DFT results

B3LYP-D4/C-PCM gives the SiO2 model cluster Si(OH)3-OSi(OH)3 at the third transition state of its silicon–oxygen bond cleavage by H3PO4 in aqueous medium (3 further explicit waters, etchant at 1 mol/L, associative path; at this point: Si-O breaks) a silicon–oxygen separation along the bond to the leaving group of 2.199 Å and an imaginary frequency magnitude of 100 cm-1. B3LYP-D4/C-PCM gives the third transition state in the aqueous cleavage of the Si-O bond of Si(OH)2-O in the ring Si(OH)2O(SiH2O)4 (a cluster model of SiO2) by acid hydrolysis with H3O⁺ (3 further explicit waters, etchant at 1 mol/L, associative path; at this point: Si-O breaks and 2 H transfers) a silicon–oxygen separation along the bond to the leaving group of 2.004 Å and an imaginary frequency magnitude of 532 cm-1. B3LYP-D4/C-PCM gives the first transition structure for H3O⁺-assisted scission of the Si-O bond of Si(OH)F2-OSiH3, a molecular model of SiO2, by H3PO4 in water (3 further explicit waters, etchant at 1 mol/L, its parts already together, associative path; at this point: Si-O forms) a silicon–oxygen separation along the bond to the leaving group of 1.611 Å, an imaginary frequency magnitude of 144 cm-1, a silicon–oxygen separation along the forming bond of 2.223 Å and an angle of the bond being formed to the leaving-group bond of 83 deg. B3LYP-D4/C-PCM gives the third transition state in the aqueous cleavage of the Si-O bond of Si(OSiH3)F2-OSiH3 (a cluster model of SiO2) by acid hydrolysis with H3O⁺ (3 further explicit waters, etchant at 1 mol/L, associative path; at this point: H transfer) a silicon–oxygen separation along the bond to the leaving group of 1.635 Å and an imaginary frequency magnitude of 288 cm-1. B3LYP-D4/C-PCM predicts that the third intermediate in the aqueous cleavage of the Si-O bond of Si(OSiH3)F2-OSiH3 (a cluster model of SiO2) by water (helped by H3PO4) (3 further explicit waters, etchant at 1 mol/L, associative path; at this point: adduct) has a silicon–oxygen separation along the bond to the leaving group of 1.856 Å. B3LYP-D4/C-PCM gives the second transition state in the aqueous cleavage of the Si-O bond of SiF3-OSi(CH3)3 (a cluster model of a silylated oxide or low-k film) by F⁻ (3 further explicit waters, etchant at 1 mol/L, associative path; at this point: Si-O forms) a silicon–oxygen separation along the bond to the leaving group of 1.635 Å, an imaginary frequency magnitude of 70 cm-1, a silicon–oxygen separation along the forming bond of 2.989 Å and an angle of the bond being formed to the leaving-group bond of 178 deg. B3LYP-D4/C-PCM predicts that the first intermediate in the aqueous cleavage of the Si-O bond of Si(OH)3-OSiH3 (a cluster model of SiO2) by NH2OH (by its O) (3 further explicit waters, etchant at 1 mol/L, associative path; at this point: adduct) has a silicon–oxygen separation along the bond to the leaving group of 1.723 Å. B3LYP-D4/C-PCM gives the fourth intermediate in the aqueous cleavage of the Si-O bond of SiF3-OSi(NH2)3 (a cluster model of silicon oxynitride) by HF2⁻ (3 further explicit waters, etchant at 1 mol/L, associative path; at this point: adduct) a silicon–oxygen separation along the bond to the leaving group of 1.637 Å.